Relaxed structures from a DFT study of the recoil ejection of SiCl2 from the surface of a rearranged form of amorphous Si3N4 with NH2 and NH, then modified (added HCl: 6.9 per nm²)

They can include metastable forms, forms that only their symmetry keeps from distorting, and reference structures, such as a clean host or a free molecule. Many lattices were held, and may come from another functional. Learned potentials proposed many of the starting structures, and made any amorphous part.

A slab (8 Cl, 36 H, 46 N and 31 Si atoms), relaxed in r2SCAN with the first 39 atoms held:
121
Lattice="10.7284 0 0 0.5929 10.8538 0 0 0 26.2" pbc="T T F"
H 2.188 4.547 2
H 5.754 2.33 2.18
H 10.494 4.261 2.169
H 3.997 7.335 2.398
H 6.981 8.052 2.418
H 3.483 2.948 2.589
H 6.258 10.457 2.727
H 5.228 4.859 2.786
Si 1.007 4.577 2.898
H 1.956 8.568 3.009
H 10.335 1.802 3.179
N 3.734 6.919 3.282
Si 5.192 1.868 3.478
N 3.711 2.662 3.536
N 8.811 6.255 3.483
H 2.967 10.382 3.474
N 5.474 0.144 3.553
H 8.732 0.884 3.606
H 11.187 8.916 3.608
N 0.959 6.191 3.706
Si 7.428 7.49 3.714
N 8.138 0.096 3.828
Si 4.791 5.75 3.882
Si 2.231 7.385 3.867
N 10.335 8.554 4.019
N 1.193 3.546 4.276
Si 10.277 6.88 4.401
N 3.258 10.443 4.433
Si 10.619 2.415 4.501
N 6.178 6.616 4.522
Si 6.697 0.455 4.707
N 6.376 2.136 4.839
Si 2.889 3.427 4.774
Si 9.291 9.658 4.783
Si 8.696 4.95 4.914
N 7.897 8.588 4.904
N 9.094 3.269 4.985
N 3.942 4.813 5.137
N 2.371 7.853 5.543
N 0.412 1.168 5.441
Si 2.079 0.788 5.518
Si 3.306 9.305 5.743
Si 7.574 2.962 5.786
N 9.863 5.914 5.785
N 7.279 4.689 5.929
N 3.017 2.163 5.965
Si 6.449 6.192 6.205
Si 6.713 8.973 6.172
N 4.935 8.932 6.296
N 7.226 10.637 6.345
N 9.865 10.221 6.454
N 2.363 10.405 6.732
Si 0.1 0.103 6.771
Si 3.986 5.017 6.853
N 8.277 2.029 7.089
N 7.167 7.557 7.123
N 5.011 6.312 7.186
Si 1.933 7.004 7.173
Si 8.005 0.314 7.289
N 2.368 5.289 7.351
Si 10.088 5.558 7.429
H 5.348 0.638 7.543
Si 3.664 2.232 7.583
N 4.65 3.619 7.56
Si 4.652 7.95 7.733
N 10.685 3.948 7.798
N 11.066 6.928 7.916
N 4.53 0.868 8.115
Si 9.699 2.517 8.095
N 10.719 1.091 8.19
N 2.965 7.954 8.183
H 5.192 3.768 8.411
Si 1.578 4.123 8.446
N 8.678 5.648 8.384
N 2.313 2.532 8.609
Si 7.776 7.065 8.643
H 8.413 4.819 8.91
N 7.71 0.279 8.988
N 5.308 8.986 8.982
Si 1.41 1.197 9.24
Si 10.47 7.819 9.258
N 8.806 8.236 9.336
Si 4.736 10.596 9.314
Si 2.436 9.042 9.436
N 0.738 9.169 9.394
H 8.22 10.208 9.41
N 3.016 10.646 9.439
N 8.974 2.714 9.625
H 11.041 10.011 9.775
H 5.556 8.538 9.862
N 1.548 4.839 9.997
Si 7.8 1.586 10.115
Cl 6.44 6.399 10.08
H 9.277 3.38 10.344
H 8.559 8.406 10.338
H 2.454 5.01 10.441
Cl 6.164 2.785 10.472
H 0.933 4.404 10.686
N 0.884 1.458 10.877
N 10.65 6.977 10.874
H 10.711 1.907 11.035
H 10.289 6.013 10.957
H 0.899 6.926 11.177
Cl 2.988 8.174 11.24
Cl 5.452 10.841 11.227
H 0.907 0.598 11.422
H 10.079 7.512 11.591
Cl 8.28 0.767 11.919
H 1.814 2.43 12.109
Cl 9.865 4.246 12.323
Cl 4.149 5.06 12.382
Cl 8.463 8.291 12.549
H 2.817 3.725 12.748
H 7.814 4.957 12.827
H 6.138 5.4 12.819
N 2.011 3.047 12.941
H 7.429 6.585 12.92
H 1.134 3.578 13.091
N 7.099 5.615 13.185
H 2.229 2.482 13.759
H 7.08 5.548 14.2
